Simulation summary

lutetium zinc antimonide (Lu2ZnSb) [Amm2] | LDA (VWN) | electronic density of states near the Fermi level (within about 0.2 eV): 0.635 states/eV per atom | average Fermi velocity: 3.769 10⁵ m/s
Sc5Co4Ni [P4/mmm], +2.4% uniaxial strain along [100] | HISS | electronic density of states near the Fermi level (within about 0.2 eV): 0.319 states/eV per atom | electron spin polarization in an energy window around E_F: 18.02 % | maximum spin magnetic moment on a single atom: 1.585 Bohr magnetons | energy difference ΔE with respect to the unstrained lattice: 4.661 meV atom⁻¹ | σ_uniaxial (tensile > 0): 3.584 GPa
LaCr2Si2C [P4/mmm], +1% uniaxial strain along [001] | HSE06 | electronic density of states near the Fermi level (within about 0.2 eV): 0.299 states/eV per atom | energy difference ΔE with respect to the unstrained lattice: 1.261 meV atom⁻¹ | σ_uniaxial (tensile > 0): 2.862 GPa
As3Ga3NSb [Amm2] | r²SCAN+SOC | electronic density of states near the Fermi level (within about 0.2 eV): 0.328 states/eV per atom